Task: estimate the ωB97X-D3(BJ) result for the transition state of the gas-phase protolysis Cu(P(CH3)3)(acac) + HCl → Cu(P(CH3)3)Cl + Hacac (singlet path; Hacac: acetylacetone (enol), acac: acetylacetonate).
Answer: magnitude of the imaginary frequency 75 cm-1 and total Hirshfeld charge on the first reactant's atoms 0.34 e

Task: estimate the PBEsol (partly with r2SCAN force constants) + T-matrix result for substitutional As on the Al site (As_Al) in corundum (Al2O3) (electrically neutral) (remark: not checked against measurements).
Answer: lowest resonant phonon-scattering frequency (sharp or broad, from the scattering phase shifts) 4.9 THz

Task: estimate the r²SCAN result for Al on Ge's site next to S on Ge's site in diamond-cubic Ge (Fd-3m) (net spin 1 μB at charge 0 and 0 μB at charge -1) (remark: it has rearranged away from the named sites; one charge would lose its carrier to a band; depends on the cell's size; one vibration describes it poorly; from an extrapolated curve; such values missed their lab check).
Answer: Huang Rhys factor (charge 0, from the geometry of charge -1) 37 and Huang Rhys factor (charge -1, from the geometry of charge 0) 0.12

Task: estimate the r2SCAN+rVV10 result for tetragonal (P4mm) PbZr0.5Ti0.5O3(001) sandwiched between short-circuited Ni(001) electrodes (16 cation planes thick, ending in (Zr,Ti)O2 below and PbO above, ordered alloy, fcc Ni strained to fit the film, single domain, polarized toward the top interface, planes counted from the interface that the polarization points away from) (remark: not checked against measurements).
Answer: density of states at the Fermi level in cation plane 1 0.028 per eV per cation, density of states at the Fermi level in cation plane 2 0.0047 per eV per cation, density of states at the Fermi level in cation plane 3 0.0011 per eV per cation, density of states at the Fermi level in cation plane 4 0.00012 per eV per cation, density of states at the Fermi level in cation plane 5 3.5e-05 per eV per cation and density of states at the Fermi level in cation plane 6 4.6e-06 per eV per cation

Q: What does r2SCAN+rVV10 + spin-orbit coupling give for adsorbed Hf atom (Hf_ad) on free-standing monolayer 1T-HfS2 (remark: such values missed their lab check)?
A: The transition level above valence band (0/-1) is 1.46 eV, the transition level below conduction band (0/-1) is 0.10 eV, the transition level relative to the vacuum level (0/-1) is -5.18 eV, the transition level above valence band (-1/-2) is 1.85 eV, the transition level below conduction band (-1/-2) is -0.29 eV and the transition level relative to the vacuum level (-1/-2) is -4.79 eV.

Q: What does PBEsol on rescaled r2SCAN geometries give for a freestanding (110) thin film (t = 0.44 nm) of tetragonal Os2Al3 (I4/mmm, No. 139) (2-atomic-layer film with current flowing along [1-10] at 300 K) (remark: not checked against measurements)?
A: The ballistic conductance per width is 2.47 G₀/nm, the ballistic conductance per cross-sectional area is 0.436 ×10¹⁵ S/m², the ratio to the bulk's ballistic conductance per area is 0.752 and the ratio to the bulk's conductivity (at the same constant relaxation time) is 0.293.

Q: What does HSE give for the Sn–C complex (Sn_Ga–C_O) in β-Ga2O3 (charge 0, spin 1/2, on the Ga site with 6 O at a mean 2.00 Å and the O site with 3 Ga at a mean 1.87 Å, about Cs symmetry, nucleus: O with 4 Ga at 1.89 to 2.09 Å, 2.98 Å from the atom with the most spin, mean of 2 alike) (remark: this charge is never the stable one)?
A: The isotropic ¹⁷O hyperfine coupling a is -4.34 MHz, the axial ¹⁷O hyperfine coupling b (A∥ = a + 2b) is -1.40 MHz, the quadrupole coupling eQVzz/h of ¹⁷O is -1.64 MHz, the field-gradient asymmetry η is 0.46, the net spin on the atom (in its Voronoi cell) is 0.007 electrons and the net s spin on the atom (in its PAW sphere) is 0.001 electrons.

Task: estimate the LAK on r2SCAN geometries result for a Zn atom (with a share of the trapped electrons; neighbours O at 1.94, 2.08 and 2.15 Å; nearest metal Zn at 2.46 Å; 4.96 Å from the defect) at interstitial H (charge -1; as a hydroxyl; nearest metals Zn at 2.4 Å, Zn at 2.4 Å, Zn at 2.7 Å, Zn at 2.9 Å and Ga at 3.3 Å) in Ga-Zn-O in the amorphous phase (Ga:Zn at. ratio 1:2) (remark: such values missed their lab check; a learned potential made the glass; metals trap two of the electrons, and in HSE06 such forms are almost never as stable as charge +1; includes a lasting rearrangement of the glass).
Answer: quadrupole coupling C_Q of ⁶⁷Zn -24.2 MHz and field-gradient asymmetry η 0.73

Q: What does r2SCAN molecular dynamics give for the recoil ejection of F from the surface of fluorinated bixbyite In2O3(111), with 10.1 F per nm² (F atom 0.39 Å below the topmost atom, with 2 F-In bonds to the surface, 5.52 eV recoil along the outward surface normal, 1.78 nm² cell, 0 K, single trajectory)?
A: The gain in potential energy (at 7.39 fs) is 0.88 eV, the gain in potential energy (at 15.84 fs) is 2.24 eV, the gain in potential energy (at 24.3 fs) is 3.16 eV, the gain in potential energy (at 36.74 fs) is 3.83 eV, the gain in potential energy (at 51.71 fs) is 4.11 eV and the gain in potential energy (at 68.7 fs) is 4.16 eV.

Task: estimate the rev-vdW-DF2 result for hydrogen loss from adsorbed CH3CH2OH (CH3CH2OH* → CH2CH2OH* + H*) on the Ru(0001) slab carrying 1.9 preadsorbed C5H4Me groups per nm² (in-plane cell area 1.59 nm²) (remark: not checked against measurements).
Answer: reaction energy (each species adsorbed separately) -0.14 eV

Task: estimate the rev-vdW-DF2 result for CH3N(CH)CHCH(a) → CH3NCH(a) + C2H2(a), CoSi2(110), Co/Si termination.
Answer: C-N distance in the transition state (breaking bond) 1.92 Å, magnitude of the transition state's imaginary frequency (rigid slab) 411 cm-1, net Bader charge on the adsorbate in the transition state -2.50 e and zero-point correction to the forward barrier -0.10 eV

Task: estimate the r²SCAN result for diffusion of the pair of substitutional As and a vacancy on Si sites along the Σ19 (331)[1-10] symmetric tilt grain boundary in diamond-cubic Si (charge 0) (remark: not checked against measurements).
Answer: migration barrier (along [1-10]) 1.77 eV, migration barrier (along [11-6]) 2.29 eV, migration barrier in the easiest direction minus the bulk's 0.63 eV and migration barrier in the easiest direction minus the bulk's, plus the segregation energy -0.36 eV

Task: estimate the TASK on r2SCAN geometries result for Mo:MgZnO2 (Pmc2₁) at [Mo] = 6.6×10²⁰ cm⁻³, i.e. 3.12% of the Zn sites (ordered alloy, periodic array of neutral dopants, at the undoped r2SCAN lattice, site symmetry 1, no spin-orbit coupling) (remark: not checked against measurements; another form is close in energy, and other methods may prefer it; its carriers are neither clearly free nor bound).
Answer: computed mean energy of the second-lowest majority-spin impurity band in the gap (above the valence band edge) 2.63 eV, computed bottom of the second-lowest majority-spin impurity band in the gap (above the valence band edge) 2.62 eV, computed top of the second-lowest majority-spin impurity band in the gap (above the valence band edge) 2.63 eV, filling of the second-lowest majority-spin impurity band in the gap 100 %, share on Mo of the second-lowest majority-spin impurity band in the gap 79 % and share on Mo's neighbors of the second-lowest majority-spin impurity band in the gap 17 %

Q: What does transition-state theory on rev-vdW-DF2 on r2SCAN+rVV10 geometries give for one triplet O2 molecule in non-crystalline La2Si2O7 (remark: not checked against measurements; a learned potential made the glass; the search can miss sites where the gas takes an electron or reacts; uncertain by an order of magnitude or more; a real film may be far more permeable; in some cells one of the path's saddles is unconfirmed, so the barrier may be too low, or a lower path may be missing, or the barrier is only a lower bound for its path)?
A: The log10 of the permeability in mol/(m s Pa) (dilute gas, 25 °C, median over 5 cells) is -47.2, the log10 of the permeability in mol/(m s Pa) (dilute gas, 200 °C, median over 5 cells) is -35.6, the log10 of the permeability in mol/(m s Pa) (dilute gas, 400 °C, median over 5 cells) is -29.7 and the log10 of the permeability in mol/(m s Pa) (dilute gas, 900 °C, median over 5 cells) is -23.6.

Task: estimate the HSE result for interstitial Fe in zinc-blende GaAs (F-43m) (charge +1, spin 3/2, about C3v symmetry, nucleus: Ga with 4 As at 2.45 to 2.47 Å, 4.74 Å from the atom with the most spin, mean of 3 alike) (remark: the isotropic part lacks core polarization).
Answer: isotropic ⁶⁹Ga hyperfine coupling a 5.55 MHz and axial ⁶⁹Ga hyperfine coupling b (A∥ = a + 2b) 0.42 MHz

Q: What does HSE give for a C vacancy near the interface of nitrided SiO2 on the polar faces of 4H-SiC (5.8 Å into the 4H-SiC from interface 2, the C face, (000-1), of 4H-SiC against nitrided SiO2, at a site bonded to 4 Si) (remark: one site in one model)?
A: The net spin moment (charge state -1) is 1 μB, the shortest distance across the vacancy, Si-Si (charge state -1) is 2.54 Å and the largest Hirshfeld spin of one atom, on Si (charge state -1) is 0.22 μB.

Q: What does PBE0-D3(BJ)/SMD//B3LYP-D4 give for breaking of the Si-O bond in SiF3-OAl(OH)3⁻ by OH⁻ in aqueous solution, with the anion as a cluster model of a silicate of Al (1 M etchant, 3 more waters treated explicitly, associative channel) (remark: this method missed its lab check; the change with temperature is unreliable; continuum solvation is poor at so high a charge; the metal has fewer neighbors than in many solids, so may react far more easily than its film; the metal may hold too few waters; forms with a further bridge, which can be much lower, were left out)?
A: The log10 of the Eyring rate per bond in s⁻¹ (80 °C, 1 mol/L of etchant) is 1.7.

Task: estimate the harmonic transition-state theory on optB88-vdW//rev-vdW-DF2 result for the surface step Al(CH3)3(ads) → Al(CH3)2(ads) + CH3(ads) on Al/Ir-terminated IrAl(110) with a preadsorbed PF3 coverage of 2.9 nm⁻² (in-plane cell area 1.02 nm²) (remark: the same calculation in rev-vdW-DF2 missed its lab check on clean surfaces' barriers; no saddle, as the path falls straight to the products).
Answer: log10 of the reaction probability per collision from the gas (300 °C, if the layer doesn't block it) 0.0

Q: What does PBEsol ΔSCF on r2SCAN geometries give for an O atom (bonded to 2 Hf at 2.12 to 2.23 Å and 2 Zr at 2.20 to 2.33 Å; 3.2 Å from the defect's centre; 4.0 Å into the orthorhombic Hf0.5Zr0.5O2 from the electrode's outer plane that the polarization points towards) at interstitial O (1.9 Å into the orthorhombic Hf0.5Zr0.5O2 from the electrode's outer plane that the polarization points towards) in a stack of slab of orthorhombic Hf0.5Zr0.5O2 between the (001) faces of two tungsten electrodes, with a further 6.0 O atoms per square nanometre (remark: atoms' shifts narrowly missed their lab check; one small model of the interface; the stack has a lower, rebuilt form; includes a wider rearrangement of the stack; the oxide's binding energies are probably too high)?
A: The core-level O 1s binding energy (from the Fermi level, calibrated to one measured line) is 530.77 eV.

Q: What does r²SCAN give for CoAl (Pm-3m) (under a constant hydrostatic tension of 2 GPa, in tension along [111], other stresses relaxed, stress and strain counted from the hydrostatic state) (remark: run without spin, though a magnetic state lies lower at the highest stress)?
A: The transverse strain (along [1-10], at 30% tensile strain) is -5.2 % and the transverse strain (along [1-10], at 32.5% tensile strain) is -5.6 %.

Q: What does LAK on r2SCAN geometries give for a Zn atom (bonded to 4 O at 1.96 to 2.08 Å) in In-Zn-O in the amorphous phase (In:Zn at. ratio 1:1) (undefected host, quenched structure no. 5) (remark: such values missed their lab check; a learned potential made the glass)?
A: The quadrupole coupling C_Q of ⁶⁷Zn is -15.9 MHz.

Task: estimate the r2SCAN+rVV10 result for Ag on Pb's site in galena (PbS) (Fm-3m).
Answer: distance from the Ag atom to its nearest neighbour, S (charge -1) 2.60 Å and displacement of the Ag atom from the lattice site (charge -1) 0.75 Å

Q: What does r2SCAN + harmonic transition-state theory give for a Si dangling bond (backed by three Si) near the interface of HfO2 on Si(001) (0.7 Å into the Si from interface 2, the lower (001) face of Si against HfO2, total charge 0, reaction: Si• + HF → Si-F + H) (remark: one path at one site in one model; the released atom ends up bonded, not free; more than one step, with one saddle converged; a carrier stays in the bands, so the reacting atoms have another charge; only H's modes are counted; no tunnelling; not checked against measurements)?
A: The kinetic isotope effect on the reverse rate, hydrogen over deuterium (at 125 °C) is 2.1 and the kinetic isotope effect on the reverse rate, hydrogen over deuterium (at 400 °C) is 1.7.

Task: estimate the r2SCAN+rVV10//rev-vdW-DF2 result for CH2* → CH* + H* on Si-terminated HfSi(210) (b < c < a) (remark: not checked against measurements).
Answer: reaction energy (each species adsorbed separately) 0.28 eV

Task: estimate the ωB97M-V with measured sublimation enthalpies and rev-vdW-DF2's formation energy of the solid result for the reaction NiCp(NO)(g) + 12/5 SiH2Cl2(g) → NiSi(s) + 4/5 CpH(g) + 7/5 SiCl2(g) + CO(g) + 2 HCl(g) + NH3(g) (remark: this method missed its lab check).
Answer: reaction enthalpy at 298 K -0.99 eV

Task: estimate the r2SCAN+rVV10 result for a surface Hf atom (bonded to 6 O, and to N of the adsorbate; 1.8 Å below the adsorbate-free surface's top heavy atom) beside intact adsorbed tBuNH2 on hydroxylated monoclinic HfO2(-111), with 2.3 terminal OH and 2.3 bridging OH per nm² (coverage 0.76 per nm²).
Answer: shortest bond length Hf-O 2.08 Å, longest bond length Hf-O 2.25 Å and bond length Hf-N (to the adsorbate) 2.41 Å

Q: What does r2SCAN+rVV10//rev-vdW-DF2 give for CH3C(CH3)NC(CH3)N(ads) on (Al,Ni)-terminated NiAl(110) with preadsorbed Al (12.8 nm⁻²) (in-plane cell area 0.94 nm²) (remark: the same calculation in rev-vdW-DF2 missed its lab check on clean surfaces)?
A: The formation energy (against CH4(g), NH3(g) and H2(g)) is 4.50 eV and the change in adsorption energy from the clean surface (positive if weaker) is -0.46 eV.

Task: estimate the r²SCAN result for W interstitial in a-Si2N2O (q = +2, midgap Fermi level, mean over the most stable site in each supercell) (remark: not checked against measurements; a learned potential made the glass; the guest binds to a flaw of the glass in some cells).
Answer: solution energy (against bulk W) 5.08 eV and solution energy (against a free W atom) -2.84 eV

Task: estimate the r2SCAN on HSE06 geometries result for substitutional Os on the Si site (Os_Si) in α-quartz SiO2 (P3221, No. 154) (charge +2, spin 1, about C2 symmetry, nucleus: Si with 4 O at 1.58 to 1.74 Å, 3.25 Å from the atom with the most spin, mean of 2 alike) (remark: the ground state is unsure; the isotropic part lacks core polarization).
Answer: isotropic ²⁹Si hyperfine coupling a -6.29 MHz and axial ²⁹Si hyperfine coupling b (A∥ = a + 2b) -1.08 MHz

Task: estimate the HSE result for a missing aluminum atom near the interface of Al0.5Ga0.5N coherently grown on GaN(0001) (d = 1.0 Å into Al0.5Ga0.5N from interface 2, (000-1) N-face of GaN abutting Al0.5Ga0.5N, NN: 4 N) (remark: one site in one model; this method missed its lab check).
Answer: vertical level above valence band of GaN (charge -1 to -2) 2.33 eV, relaxation energy after the vertical transition (charge -1 to -2) 0.60 eV, vertical level above valence band of GaN (charge -2 to -1) 1.21 eV, relaxation energy after the vertical transition (charge -2 to -1) 0.52 eV and mass-weighted displacement ΔQ between the charge states (-1/-2) 1.6 amu^½ Å

Q: What does transition-state theory on rev-vdW-DF2//r2SCAN+rVV10 give for the reaction N-Ta(NtBu)(NEt2)2* + N2H4 → N-Ta(NtBu)(NEt2)(NHNH2)* + HNEt2 (co-reactant's ligand exchange; following N-H* + Ta(NtBu)(NEt2)3 → N-Ta(NtBu)(NEt2)2* + HNEt2; the grafted Ta is bonded to one NH of the surface) on β-Si3N4(0001) with 6.0 NH2 and 6.0 NH per nm² (1.50 nm² cell) (remark: r2SCAN+rVV10 missed its lab check on barriers; a higher saddle may lie on the way)?
A: The log10 of the rate constant of crossing the barrier in s⁻¹ (from the adsorbed state, 300 °C) is 4.2 and the log10 of the rate constant of crossing the barrier in s⁻¹ (from the adsorbed state, 400 °C) is 5.3.

Q: What does TASK give for interstitial H near the interface of Si3N4 on the polar faces of Al0.25Ga0.75N (in a-Si3N4, 0.1 Å from the Si3N4/Al0.25Ga0.75N(000-1) interface (N face, interface 2), bound to 1 N for q = +1 and 1 Si for q = -1) (remark: one site in one model; one charge is only metastable; the H stays a proton, with its electrons on the stack's own atoms; the same calculation in HSE06 missed its lab check)?
A: The transition level above valence band of Al0.25Ga0.75N (+1/0) is 5.20 eV.